Simulation summary

formula & symmetry & functional & result & observed \\
\hline
Au$_{5}$Zn & R32, no. 155 & r2SCAN & ρ 17.09 g cm⁻³; formation energy with respect to competing phases 29 meV per atom; cohesive energy of the solid 3.17 eV per atom; density of states at the Fermi level 0.28 per eV per atom & - \\
Ag$_{2}$CuPO$_{4}$ & P1, no. 1 & r2SCAN & ρ 6.10 g cm⁻³; formation energy with respect to competing phases 67 meV per atom; cohesive energy of the solid 4.30 eV per atom & - \\
Ni$_{6}$WO$_{9}$ & R$\bar{3}$, no. 148 & r2SCAN+U & ρ 7.01 g cm⁻³; formation energy with respect to competing phases 101 meV per atom & - \\
Sm$_{4}$Ru$_{7}$Ge$_{6}$ & Im$\bar{3}$m, no. 229 & r2SCAN & ρ 9.71 g cm⁻³; formation energy with respect to competing phases 94 meV per atom; density of states at the Fermi level 0.53 per eV per atom & - \\
Hg2Ni2O7 & Fd-3m & r2SCAN & ρ 8.92 g cm⁻³; cohesive energy of the solid 3.23 eV per atom; density of states at the Fermi level 0.341 per eV per atom & - \\
PbSc7In7GeF48 & P1 & r2SCAN0 & ρ 3.86 g cm⁻³ & - \\
Hf2Zr2C3 & C2/m & r2SCAN & ρ 9.35 g cm⁻³; formation energy with respect to competing phases 20 meV per atom; cohesive energy of the solid 7.65 eV per atom; density of states at the Fermi level 0.32 per eV per atom & - \\
Fe$_{5}$SiN$_{6}$ & C2, no. 5 & r2SCAN & ρ 5.06 g cm⁻³; formation energy with respect to competing phases 27 meV per atom; cohesive energy of the solid 5.07 eV per atom; density of states at the Fermi level 0.07 per eV per atom & - \\
normal spinel Mg$_{2}$TiO$_{4}$ & - & r2SCAN & ρ 3.62 g cm⁻³; formation energy with respect to competing phases 0 meV per atom; cohesive energy of the solid 5.95 eV per atom & density = 3.52 g/cm³ (single crystal, synthetic octahedral crystals, specific gravity) \\
Hf$_{26}$N$_{35}$ & C2/m, no. 12 & r2SCAN & ρ 10.61 g cm⁻³; formation energy with respect to competing phases 27 meV per atom; cohesive energy of the solid 7.30 eV per atom; density of states at the Fermi level 0.11 per eV per atom & - \\
BaIrO$_{2}$ & Cmcm, no. 63 & r2SCAN & ρ 8.68 g cm⁻³; formation energy with respect to competing phases 110 meV per atom; cohesive energy of the solid 5.45 eV per atom; density of states at the Fermi level 0.27 per eV per atom & - \\
Na$_{2}$CuVO$_{4}$ & Pmn2$_{1}$, no. 31 & r2SCAN & ρ 3.52 g cm⁻³; formation energy with respect to competing phases 53 meV per atom; cohesive energy of the solid 4.76 eV per atom & - \\
Y$_{2}$AlN$_{3}$ & Pnma, no. 62 & r2SCAN & ρ 5.26 g cm⁻³; formation energy with respect to competing phases 204 meV per atom; cohesive energy of the solid 6.01 eV per atom & - \\
Au$_{2}$GeP$_{3}$ & Pc, no. 7 & r2SCAN & ρ 8.01 g cm⁻³; cohesive energy of the solid 3.61 eV per atom; density of states at the Fermi level 0.296 per eV per atom & - \\
MnAlSi & Fdd2 & r2SCAN & ρ 5.11 g cm⁻³; cohesive energy of the solid 4.06 eV per atom & - \\
Li4WO5 & C2/c & r2SCAN & ρ 4.75 g cm⁻³; formation energy with respect to competing phases -48 meV per atom; cohesive energy of the solid 5.23 eV per atom & - \\